Computed values

Compound  Space group  Case  Method  Li atoms taken up per formula unit
V7O8  I-42m  element: Li  the filling of voids (a learned potential's choice of filling)  1
spinel LiV2O4  -  element: Li  the filling of voids (a learned potential's choice of filling)  1